[PBE0-D3(BJ)//ωB97X-D3(BJ)] gaseous CF2Cl, name: chlorodifluoromethyl radical (remark: this method's mean absolute error is over its lab check's limit): EA_adiab = 1.80 eV
[r2SCAN+rVV10] phosphosilicate glass with one P to eight Si (modelled as Si32P4O74), reaction P-O + HF → P-F + H-O of one molecule with one P-O bond, at one 1.55 Å bond picked as typical, with the attacked P bonded to 4 O, and the leaving O to 1 P and 1 Si at an angle of 147° to the bond, in the product (remark: the glass is a bond-switching model): P–O distance for the scissile bond (attacked to departing atom) = 3.00 Å, distance from the molecule-derived F to the attacked P site = 1.55 Å, distance between the F of the molecule and the transferred H = 3.85 Å, interatomic distance between the departing O and the migrating H = 0.98 Å
[PBE0-D3(BJ) on r2SCAN+rVV10 geometries] Si40C44H60 model of a-SiC:H at 42 at% H, reaction Si-Si + HCl → Si-Cl + H-Si of one molecule with one Si-Si bond, for one 2.39 Å bond taken as typical, with Si (coordinated to 2 C and 2 Si, at 95°, 115° and 130° to the bond) displaced from the attacked Si (coordinated to 1 H, 2 C and 1 Si) (remark: barely checked against measurements; the glass is a bond-switching model; probably about 0.2 eV too low, to judge by coupled cluster on molecules; the highest of 2 saddles): E(TS) − E(free molecule) − E(empty glass) = 2.27 eV, ETS − E(lowest state of the molecule beside the bond) = 1.98 eV
[PBEsol + Landauer transport] O at the asymmetric 35.4° grain boundary (1 -4 1)/(-11 -4 5) (Σ27) in fcc Cu, lowest-energy decoration found, 9.83 solute atoms per nm² (remark: the same calculation in r2SCAN missed its lab check on pure metals' clean boundaries; the solute changed the boundary's structure; a lower structure may exist): excess specific resistance relative to the clean boundary = 1.65 fΩ m², area-specific resistance = 1.82 fΩ m², mean electron reflectivity = 67.3 %, Landauer conductance divided by cross-sectional area = 0.3702 ×10¹⁵ S/m²
[RPBE//r2SCAN+rVV10] β-Si3N4(0001) surface with 6.0 NH2/nm² and 6.0 NH/nm², reaction N-H* + Si2Cl6 → N-Si(SiCl3)Cl2* + HCl (first ligand exchange; SiCl3 = trichlorosilyl), 1.50 nm² slab cell (remark: r2SCAN+rVV10 missed its lab check on barriers): activation energy with respect to the adsorbed reactant = 0.70 eV, transition-state energy relative to the separated reactants = 1.53 eV
[RPBE//rev-vdW-DF2] AlCl adsorbed on Mo(111) (remark: the same calculation in rev-vdW-DF2 missed its lab check on binding energies; some starts fell apart, so it may be short-lived): ΔG of adsorption at 200 °C and a pressure of 10 Pa, harmonic adsorbate model = -1.84 eV, ΔG of adsorption at 300 °C and a pressure of 10 Pa, harmonic adsorbate model = -1.60 eV, ΔG of adsorption at 400 °C and a pressure of 10 Pa, harmonic adsorbate model = -1.36 eV
[one-shot HSE06 on r2SCAN+rVV10 orbitals and geometries] polar o-phase (Pca21) ZrO2 (011) film with 8 layers of metal ions and vacuum on both sides, polar direction c, strained -3% along both in-plane directions, no surface passivation, sides designated by the polarization of the bulk-truncated slab (remark: not checked against measurements; the film left that phase as it relaxed, and what it became depends on the search; the k-mesh can miss a band edge): ionisation potential at the positive polar surface = 6.71 eV, IP (P⁻ surface) = 6.69 eV, electron affinity χ of the positively poled surface = 1.65 eV, electron affinity (EA) on the face with negative polarisation charge = 1.63 eV, calculated Eg (counting any surface states) = 5.06 eV
[DFT (r2SCAN)] non-crystalline Ga-Zn oxide of metal composition Ga:Zn = 1:5, Zn atom (neighbours O at 1.94, 1.95, 2.00 and 2.08 Å; nearest metal Ga at 2.84 Å; 4.69 Å from the defect) at an O vacancy (charge +1; the missing O was bonded to 1 Ga and 3 Zn; nearest metals Ga at 1.7 Å, Zn at 1.9 Å, Zn at 2.5 Å, Zn at 2.7 Å and Ga at 3.2 Å) (remark: a learned potential made the glass; this form is never the stable one in HSE06): s-orbital spin population in the atom's PAW sphere = 0.002 electrons, np↑ − np↓ within the atomic PAW sphere = 0.002 electrons, d contribution to the atomic spin moment inside the PAW sphere = 0.003 electrons
[ωB97M-V/C-PCM//B3LYP-D4] the aqueous cleavage of the Ge-O bond of GeH3-OH by HF, 3 further explicit waters, etchant at 1 mol/L, associative path (remark: this method missed its lab check): ΔG‡ at 25 °C (maximum rise in G from the reactants or any prior minimum) = 69.4 kJ/mol, common logarithm of the transition-state theory (TST) rate per bond per second in 1 molar etchant at 25 °C = 0.6
[ωB97X-D3(BJ)] gaseous SeI⁻, singlet, anion of: selenium monoiodide: charge on the Se atom from Hirshfeld population analysis (HPA) = -0.66 e, charge on the I atom from Hirshfeld population analysis (HPA) = -0.34 e
[r2SCAN+rVV10] perovskite SrHfO3 with 1 Mg for Hf and 2 Ta for Hf in 8 formula units, lowest arrangement found, stress-free, space group P-1 (remark: not checked against measurements): calculated Eg = 4.00 eV
[rev-vdW-DF2//r2SCAN+rVV10] bare amorphous HfO2, reaction Hf* + H(Me2amd)(g) → Hf(Me2amd)* + H* (on O) (Me2amd = N,N'-dimethylacetamidinate) at a top Hf atom (originally bonded to 5 O), 1.19 nm² cell (remark: not checked against measurements; one patch of a glass that a learned potential made): energy change on ligand uptake = -2.28 eV
[HSE06 on r2SCAN geometries] a-InGaZnO4, Zn atom (bonded to 5 O; 3.82 Å from the defect) at an O vacancy holding one H (charge +1; as H on metal; the missing O was bonded to 3 In and 1 Ga; nearest metals In at 1.9 Å, In at 2.1 Å, Ga at 2.4 Å, In at 2.4 Å and Ga at 3.3 Å) (remark: such values missed their lab check; a learned potential made the glass; includes a lasting rearrangement of the glass): ⁶⁷Zn NMR quadrupolar coupling parameter C_Q = -13.9 MHz
[r2SCAN-D4//ωB97X-D3(BJ)] the gas-phase dissociative ionization e⁻ + AlMe(SiH3) → AlMe⁺ + SiH3 + 2 e⁻ (remark: not checked against measurements): thermochemical threshold at 0 K = 9.18 eV
[ωB97M-V//ωB97X-D3(BJ)] gaseous PH2Cl, name: chlorophosphine: ionization energy without geometry relaxation = 10.24 eV
[PBEsol at r2SCAN's lattice] rutile tin dioxide, O_i defect, charge +1, C1 but nearly C2 symmetry, local vibrational mode: the highest of 2, mainly a stretch of O-O (remark: its lab check passed, but had no case like this): mode frequency (harmonic) = 1073 cm^-1
[PBEsol (partly with r2SCAN force constants) + T-matrix and Boltzmann transport] wurtzite GaN (P63mc), As on Ga's site, charge +2, no free-carrier scattering, 1e20 defects/cm³ (remark: the same calculation in r2SCAN missed its lab check on dopants that give free carriers; the defect's scattering is probably a little low): κL (⊥ c, 300 K) = 171 W/mK, c-axis lattice thermal conductivity κL at 300 K = 163 W/mK
[rev-vdW-DF2] elementary step *BCl → *B + *Cl on W(110) (remark: not checked against measurements): ΔE of reaction with adsorbates at infinite separation = -0.56 eV
[r2SCAN ΔSCF] metal-insulator-metal stack (amorphous Al2O3, TaN(001) electrodes, O excess of 4.8 atoms/nm²), Al atom (bonded to 5 O at 1.78 to 1.95 Å; 3.3 Å into the amorphous Al2O3 from the electrode's outer plane) in a stack (remark: atoms' shifts narrowly missed their lab check; one small model of the interface; the stack has a lower, rebuilt form; the oxide's binding energies are probably too high): Al 2p binding energy relative to the Fermi level, calibrated to one measured line = 75.20 eV
[ωB97M-V/SMD//B3LYP-D4] aqueous cleavage of the Hf-N bond of Hf(NH2)3-NHHf(NH2)3 (a cluster model of a nitrogen-rich nitride of Hf) by OH⁻, 1 M etchant, +3 explicit H2O, hydrolytic cleavage (remark: this method missed its lab check; the change with temperature is unreliable; the metal has fewer neighbors than in many solids, so may react far more easily than its film; the metal may hold too few waters; ωB97M-V's barriers on metals are below measured ones; forms with a further bridge, which can be much lower, were left out): ΔG‡ at 80 °C (maximum rise in G from the reactants or any prior minimum) = 55.4 kJ/mol, common logarithm of the transition-state theory (TST) rate per bond per second in 1 molar etchant at 80 °C = 4.7
[r2SCAN+rVV10] clean silicon (001) surface with a 2×1 reconstruction, reaction SnCl2(g) → SnCl2* (addition to dangling bonds; the Sn atom bridges the two sites) at the two atoms of one dimer (bare Ge and bare Ge), 2.36 nm² slab cell (remark: this method missed its lab check on barriers; no saddle was found): reaction barrier referenced to the starting point of the path = 0.00 eV
[ωB97M-V//ωB97X-D3(BJ)] gas-phase dissociative ionization e⁻ + OsCp → Os + Cp⁺ + 2 e⁻ (remark: not checked against measurements; unsure, as CCSD(T) disagrees; a structure keeps a stray imaginary mode): thermochemical threshold at 0 K = 11.37 eV
[scalar-relativistic r2SCAN] neutral Mn atom interacting with a neutral Rb atom in vacuum, lowest-energy state found, separate α and β spatial orbitals (remark: spin-contaminated, so the true ground state's may differ): Nα − Nβ at R = 1.4 Å = 0.00, Nα − Nβ at R = 2.2 Å = 4, Nα − Nβ at R = 2.4 Å = 4, Nα − Nβ at R = 2.6 Å = 4, Nα − Nβ at R = 2.8 Å = 4, Nα − Nβ at R = 3 Å = 4
[DFT (r2SCAN)] Si substituting for W at the coincidence interface of tetragonal WSi2(110) with Ta-terminated WC-type TaN(0001), one antisite atom per 0.71 nm², matched at 4:9 surface cells, rotated by 0.2°, TaN strained by 3.1% and 2.3% (remark: this method missed its lab check; an idealized interface, with no sites tried inside the TaN; the host has moments that may be an artifact; the conductor would break within itself first): Rice–Wang strengthening energy per antisite atom on the WSi2 fracture surface (positive if strengthening, negative if embrittling) = -0.72 eV, areal change in work of separation, antisite atom on the WSi2 fracture surface = -0.16 J/m²